Computed values

1. WMoSe4 (space group P-6m2, no. 187), (0001) biaxial strain, ε = +3%: PBE+D3(BJ) volume per atom 20.8 Å3/atom